Calculated properties

[HSE] 4H-silicon carbide (space group P6_3mc, no. 186), Cl-on-C substitution paired with a vanadium-on-Si substitution, C_h plus Si_h, net spin 2 μB at charge 0, 3 μB at charge -1, metastable at charge 0 (remark: the spin is unsure; depends on the cell's size; such values missed their lab check): reorganisation energy λ for q = 0, starting at the q = -1 equilibrium geometry = 0.48 eV, Huang–Rhys factor for lattice relaxation after the charge-state change -1 → 0, evaluated in charge state 0 = 8.2, effective phonon energy ħΩ in charge state 0, along the 0/-1 configuration coordinate = 52 meV, reorganisation energy λ for q = -1, starting at the q = 0 equilibrium geometry = 0.32 eV, Huang–Rhys factor for lattice relaxation after the charge-state change 0 → -1, evaluated in charge state -1 = 5.2, effective phonon energy ħΩ in charge state -1, along the 0/-1 configuration coordinate = 53 meV
[HSE] HfZrO4 (HZO) (space group Pc, no. 7), native O interstitial (O_i), μ_tot(q = +2) = 0 μB, μ_tot(q = +1) = 1 μB, q = +2 in a metastable atomic configuration (remark: one charge is never the lowest (negative U); such values missed their lab check): reorganisation energy λ for q = +1, starting at the q = +2 equilibrium geometry = 4.27 eV